First-principles data

amorphous Ge40Te53S7 by r²SCAN+rVV10 (remark: a learned potential made the glass; this method failed its lab check; its conductivities tend to be low) → Allen–Feldman thermal conductivity κAF at T = 100 K 0.143 W/m-K, Allen–Feldman thermal conductivity κAF at T = 150 K 0.149 W/m-K, Allen–Feldman thermal conductivity κAF at T = 200 K 0.151 W/m-K, Allen–Feldman thermal conductivity κAF at T = 250 K 0.153 W/m-K, Allen–Feldman thermal conductivity κAF at T = 400 K 0.154 W/m-K, Allen–Feldman thermal conductivity κAF at T = 500 K 0.154 W/m-K
amorphous As24Sb7Se69 by r²SCAN+rVV10 (remark: a learned potential made the glass; this method failed its lab check; its conductivities tend to be low) → Allen–Feldman thermal conductivity κAF at T = 600 K 0.143 W/m-K
melt-quenched amorphous tin silicon oxide (Sn0.78Si0.22O2) by r²SCAN+rVV10 (remark: a learned potential made the glass; this method failed its lab check; its conductivities tend to be low) → Allen–Feldman thermal conductivity κAF at T = 100 K 0.375 W/m-K, Allen–Feldman thermal conductivity κAF at T = 150 K 0.495 W/m-K, Allen–Feldman thermal conductivity κAF at T = 200 K 0.577 W/m-K, Allen–Feldman thermal conductivity κAF at T = 250 K 0.634 W/m-K, Allen–Feldman thermal conductivity κAF at T = 400 K 0.724 W/m-K, Allen–Feldman thermal conductivity κAF at T = 500 K 0.752 W/m-K
melt-quenched amorphous Si0.441N0.559:H (32 at.% H, density 2.522 g/cm³) by r²SCAN+rVV10 (remark: a learned potential made the glass; this method failed its lab check; its conductivities tend to be low) → Allen–Feldman thermal conductivity κAF at T = 600 K 1.28 W/m-K
amorphous Al55Ge40Si5 oxide by r²SCAN+rVV10 (remark: a learned potential made the glass; this method failed its lab check; its conductivities tend to be low) → Allen–Feldman thermal conductivity κAF at T = 100 K 0.449 W/m-K, Allen–Feldman thermal conductivity κAF at T = 150 K 0.653 W/m-K, Allen–Feldman thermal conductivity κAF at T = 200 K 0.801 W/m-K, Allen–Feldman thermal conductivity κAF at T = 250 K 0.909 W/m-K, Allen–Feldman thermal conductivity κAF at T = 400 K 1.09 W/m-K, Allen–Feldman thermal conductivity κAF at T = 500 K 1.15 W/m-K
melt-quenched amorphous ZrHfYOx (Zr:Hf:Y = 50:25:25) by r²SCAN+rVV10 (remark: a learned potential made the glass; this method failed its lab check; its conductivities tend to be low) → Allen–Feldman thermal conductivity κAF at T = 600 K 1.08 W/m-K
melt-quenched amorphous HfZrBaOx (Hf:Zr:Ba = 46:29:25) by r²SCAN+rVV10 (remark: a learned potential made the glass; this method failed its lab check; its conductivities tend to be low) → Allen–Feldman thermal conductivity κAF at T = 100 K 0.348 W/m-K, Allen–Feldman thermal conductivity κAF at T = 150 K 0.464 W/m-K, Allen–Feldman thermal conductivity κAF at T = 200 K 0.550 W/m-K, Allen–Feldman thermal conductivity κAF at T = 250 K 0.610 W/m-K, Allen–Feldman thermal conductivity κAF at T = 400 K 0.706 W/m-K, Allen–Feldman thermal conductivity κAF at T = 500 K 0.735 W/m-K
melt-quenched amorphous Ge–Te–Se (17 at.% Ge, 9 at.% Te and 74 at.% Se) by r²SCAN+rVV10 (remark: a learned potential made the glass; this method failed its lab check; its conductivities tend to be low) → Allen–Feldman thermal conductivity κAF at T = 100 K 0.118 W/m-K, Allen–Feldman thermal conductivity κAF at T = 150 K 0.124 W/m-K, Allen–Feldman thermal conductivity κAF at T = 200 K 0.126 W/m-K, Allen–Feldman thermal conductivity κAF at T = 250 K 0.128 W/m-K, Allen–Feldman thermal conductivity κAF at T = 400 K 0.129 W/m-K, Allen–Feldman thermal conductivity κAF at T = 500 K 0.129 W/m-K
amorphous La66Si19Zr15 oxide by r²SCAN+rVV10 (remark: a learned potential made the glass; this method failed its lab check; its conductivities tend to be low) → Allen–Feldman thermal conductivity κAF at T = 100 K 0.384 W/m-K, Allen–Feldman thermal conductivity κAF at T = 150 K 0.507 W/m-K, Allen–Feldman thermal conductivity κAF at T = 200 K 0.590 W/m-K, Allen–Feldman thermal conductivity κAF at T = 250 K 0.645 W/m-K, Allen–Feldman thermal conductivity κAF at T = 400 K 0.727 W/m-K, Allen–Feldman thermal conductivity κAF at T = 500 K 0.752 W/m-K
amorphous Ge23Ga5Se72 by r²SCAN+rVV10 (remark: a learned potential made the glass; this method failed its lab check; its conductivities tend to be low) → Allen–Feldman thermal conductivity κAF at T = 100 K 0.127 W/m-K, Allen–Feldman thermal conductivity κAF at T = 150 K 0.136 W/m-K, Allen–Feldman thermal conductivity κAF at T = 200 K 0.140 W/m-K, Allen–Feldman thermal conductivity κAF at T = 250 K 0.142 W/m-K, Allen–Feldman thermal conductivity κAF at T = 400 K 0.145 W/m-K, Allen–Feldman thermal conductivity κAF at T = 500 K 0.145 W/m-K
melt-quenched amorphous SiYOx (Si:Y = 89:11) by r²SCAN+rVV10 (remark: a learned potential made the glass; the cells have voids; this method failed its lab check; its conductivities tend to be low) → Allen–Feldman thermal conductivity κAF at T = 600 K 1.03 W/m-K
melt-quenched amorphous Hf-La-O-N (cation ratio Hf:La = 70:30, N/(N+O) = 0.31) by r²SCAN+rVV10 (remark: a learned potential made the glass; this method failed its lab check; its conductivities tend to be low) → Allen–Feldman thermal conductivity κAF at T = 600 K 0.874 W/m-K
amorphous As34Sb8Te58 by r²SCAN+rVV10 (remark: a learned potential made the glass; this method failed its lab check; its conductivities tend to be low) → Allen–Feldman thermal conductivity κAF at T = 600 K 0.141 W/m-K
melt-quenched amorphous Si0.577N0.423:H (48 at.% H, density 2.353 g/cm³) by r²SCAN+rVV10 (remark: a learned potential made the glass; the glass is under strong stress; this method failed its lab check; its conductivities tend to be low) → Allen–Feldman thermal conductivity κAF at T = 100 K 0.394 W/m-K, Allen–Feldman thermal conductivity κAF at T = 150 K 0.563 W/m-K, Allen–Feldman thermal conductivity κAF at T = 200 K 0.692 W/m-K, Allen–Feldman thermal conductivity κAF at T = 250 K 0.797 W/m-K, Allen–Feldman thermal conductivity κAF at T = 400 K 1.01 W/m-K, Allen–Feldman thermal conductivity κAF at T = 500 K 1.10 W/m-K
melt-quenched amorphous HfAlOx (Hf:Al = 62:38) by r²SCAN+rVV10 (remark: a learned potential made the glass; this method failed its lab check; its conductivities tend to be low) → Allen–Feldman thermal conductivity κAF at T = 600 K 1.07 W/m-K
melt-quenched amorphous AlSrSiOx (Al:Sr:Si = 59:31:10) by r²SCAN+rVV10 (remark: a learned potential made the glass; this method failed its lab check; its conductivities tend to be low) → Allen–Feldman thermal conductivity κAF at T = 100 K 0.416 W/m-K, Allen–Feldman thermal conductivity κAF at T = 150 K 0.577 W/m-K, Allen–Feldman thermal conductivity κAF at T = 200 K 0.689 W/m-K, Allen–Feldman thermal conductivity κAF at T = 250 K 0.768 W/m-K, Allen–Feldman thermal conductivity κAF at T = 400 K 0.897 W/m-K, Allen–Feldman thermal conductivity κAF at T = 500 K 0.939 W/m-K
melt-quenched amorphous HfTaAlOx (Hf:Ta:Al = 77:17:6) by r²SCAN+rVV10 (remark: a learned potential made the glass; this method failed its lab check; its conductivities tend to be low) → Allen–Feldman thermal conductivity κAF at T = 100 K 0.396 W/m-K, Allen–Feldman thermal conductivity κAF at T = 150 K 0.549 W/m-K, Allen–Feldman thermal conductivity κAF at T = 200 K 0.669 W/m-K, Allen–Feldman thermal conductivity κAF at T = 250 K 0.759 W/m-K, Allen–Feldman thermal conductivity κAF at T = 400 K 0.908 W/m-K, Allen–Feldman thermal conductivity κAF at T = 500 K 0.956 W/m-K
melt-quenched amorphous Al-Si-O-N (cation ratio Al:Si = 63:37, N/(N+O) = 0.5) by r²SCAN+rVV10 (remark: a learned potential made the glass; this method failed its lab check; its conductivities tend to be low) → Allen–Feldman thermal conductivity κAF at T = 100 K 0.526 W/m-K, Allen–Feldman thermal conductivity κAF at T = 150 K 0.845 W/m-K, Allen–Feldman thermal conductivity κAF at T = 200 K 1.09 W/m-K, Allen–Feldman thermal conductivity κAF at T = 250 K 1.27 W/m-K, Allen–Feldman thermal conductivity κAF at T = 400 K 1.58 W/m-K, Allen–Feldman thermal conductivity κAF at T = 500 K 1.69 W/m-K
melt-quenched amorphous La-Hf-Si-O-N (cation ratio La:Hf:Si = 46:38:16, N/(N+O) = 0.06) by r²SCAN+rVV10 (remark: a learned potential made the glass; this method failed its lab check; its conductivities tend to be low) → Allen–Feldman thermal conductivity κAF at T = 600 K 0.777 W/m-K
melt-quenched amorphous In–Ge–Te (19 at.% In, 49 at.% Ge and 32 at.% Te) by r²SCAN+rVV10 (remark: a learned potential made the glass; this method failed its lab check; its conductivities tend to be low) → Allen–Feldman thermal conductivity κAF at T = 100 K 0.175 W/m-K, Allen–Feldman thermal conductivity κAF at T = 150 K 0.187 W/m-K, Allen–Feldman thermal conductivity κAF at T = 200 K 0.191 W/m-K, Allen–Feldman thermal conductivity κAF at T = 250 K 0.193 W/m-K, Allen–Feldman thermal conductivity κAF at T = 400 K 0.196 W/m-K, Allen–Feldman thermal conductivity κAF at T = 500 K 0.197 W/m-K
melt-quenched amorphous Ga–Ge–Te (9 at.% Ga, 7 at.% Ge and 84 at.% Te) by r²SCAN+rVV10 (remark: a learned potential made the glass; this method failed its lab check; its conductivities tend to be low) → Allen–Feldman thermal conductivity κAF at T = 100 K 0.125 W/m-K, Allen–Feldman thermal conductivity κAF at T = 150 K 0.129 W/m-K, Allen–Feldman thermal conductivity κAF at T = 200 K 0.131 W/m-K, Allen–Feldman thermal conductivity κAF at T = 250 K 0.131 W/m-K, Allen–Feldman thermal conductivity κAF at T = 400 K 0.132 W/m-K, Allen–Feldman thermal conductivity κAF at T = 500 K 0.132 W/m-K
amorphous Al68Si32 oxide by r²SCAN+rVV10 (remark: a learned potential made the glass; this method failed its lab check; its conductivities tend to be low) → Allen–Feldman thermal conductivity κAF at T = 100 K 0.495 W/m-K, Allen–Feldman thermal conductivity κAF at T = 150 K 0.753 W/m-K, Allen–Feldman thermal conductivity κAF at T = 200 K 0.948 W/m-K, Allen–Feldman thermal conductivity κAF at T = 250 K 1.09 W/m-K, Allen–Feldman thermal conductivity κAF at T = 400 K 1.34 W/m-K, Allen–Feldman thermal conductivity κAF at T = 500 K 1.42 W/m-K
amorphous Al60Y40 oxide by r²SCAN+rVV10 (remark: a learned potential made the glass; this method failed its lab check; its conductivities tend to be low) → Allen–Feldman thermal conductivity κAF at T = 100 K 0.460 W/m-K, Allen–Feldman thermal conductivity κAF at T = 150 K 0.666 W/m-K, Allen–Feldman thermal conductivity κAF at T = 200 K 0.816 W/m-K, Allen–Feldman thermal conductivity κAF at T = 250 K 0.923 W/m-K, Allen–Feldman thermal conductivity κAF at T = 400 K 1.10 W/m-K, Allen–Feldman thermal conductivity κAF at T = 500 K 1.15 W/m-K
melt-quenched amorphous SbTe (atomic ratio Sb:Te = 60:40) by r²SCAN+rVV10 (remark: a learned potential made the glass; this method failed its lab check; its conductivities tend to be low) → Allen–Feldman thermal conductivity κAF at T = 100 K 0.157 W/m-K, Allen–Feldman thermal conductivity κAF at T = 150 K 0.163 W/m-K, Allen–Feldman thermal conductivity κAF at T = 200 K 0.165 W/m-K, Allen–Feldman thermal conductivity κAF at T = 250 K 0.166 W/m-K, Allen–Feldman thermal conductivity κAF at T = 400 K 0.168 W/m-K, Allen–Feldman thermal conductivity κAF at T = 500 K 0.168 W/m-K
melt-quenched amorphous Ge–Sb–S (49 at.% Ge, 15 at.% Sb and 36 at.% S) by r²SCAN+rVV10 (remark: a learned potential made the glass; this method failed its lab check; its conductivities tend to be low) → Allen–Feldman thermal conductivity κAF at T = 100 K 0.191 W/m-K, Allen–Feldman thermal conductivity κAF at T = 150 K 0.209 W/m-K, Allen–Feldman thermal conductivity κAF at T = 200 K 0.217 W/m-K, Allen–Feldman thermal conductivity κAF at T = 250 K 0.221 W/m-K, Allen–Feldman thermal conductivity κAF at T = 400 K 0.226 W/m-K, Allen–Feldman thermal conductivity κAF at T = 500 K 0.227 W/m-K
melt-quenched amorphous zinc tin indium oxide (Zn0.63Sn0.26In0.11O1.315) by r²SCAN+rVV10 (remark: a learned potential made the glass; this method failed its lab check; its conductivities tend to be low) → Allen–Feldman thermal conductivity κAF at T = 100 K 0.462 W/m-K, Allen–Feldman thermal conductivity κAF at T = 150 K 0.598 W/m-K, Allen–Feldman thermal conductivity κAF at T = 200 K 0.690 W/m-K, Allen–Feldman thermal conductivity κAF at T = 250 K 0.752 W/m-K, Allen–Feldman thermal conductivity κAF at T = 400 K 0.846 W/m-K, Allen–Feldman thermal conductivity κAF at T = 500 K 0.874 W/m-K
melt-quenched amorphous tin gallium indium oxide (Sn0.52Ga0.28In0.2O1.76) by r²SCAN+rVV10 (remark: a learned potential made the glass; this method failed its lab check; its conductivities tend to be low) → Allen–Feldman thermal conductivity κAF at T = 600 K 0.963 W/m-K
melt-quenched amorphous LaAlHfOx (La:Al:Hf = 43:37:20) by r²SCAN+rVV10 (remark: a learned potential made the glass; this method failed its lab check; its conductivities tend to be low) → Allen–Feldman thermal conductivity κAF at T = 600 K 0.865 W/m-K
melt-quenched amorphous Ge–Sb–Se–S (7 at.% Ge, 31 at.% Sb, 12 at.% Se and 50 at.% S) by r²SCAN+rVV10 (remark: a learned potential made the glass; this method failed its lab check; its conductivities tend to be low) → Allen–Feldman thermal conductivity κAF at T = 600 K 0.178 W/m-K
melt-quenched amorphous TaHfOx (Ta:Hf = 84:16) by r²SCAN+rVV10 (remark: a learned potential made the glass; this method failed its lab check; its conductivities tend to be low) → Allen–Feldman thermal conductivity κAF at T = 600 K 0.830 W/m-K
amorphous Ta39Al37Zr24 oxide by r²SCAN+rVV10 (remark: a learned potential made the glass; this method failed its lab check; its conductivities tend to be low) → Allen–Feldman thermal conductivity κAF at T = 600 K 1.00 W/m-K
melt-quenched amorphous Hf-Sr-O-N (cation ratio Hf:Sr = 62:38, N/(N+O) = 0.2) by r²SCAN+rVV10 (remark: a learned potential made the glass; this method failed its lab check; its conductivities tend to be low) → Allen–Feldman thermal conductivity κAF at T = 600 K 0.757 W/m-K